Calculated properties

Within PBEsol on HSE06 geometries, Zn on Sn's site next to interstitial H in rutile SnO2 (space group P42/mnm) (charge 0, spin 1/2, about C1 symmetry, nucleus: Sn with 6 O at 2.01 to 2.07 Å, 4.72 Å from the atom with the most spin) (remark: the isotropic part lacks core polarization) is found to have a Fermi contact term of the ¹¹⁹Sn hyperfine interaction of 27.8 MHz and a ¹¹⁹Sn dipolar hyperfine coupling T (A∥ = a_iso + 2T) of 0.34 MHz.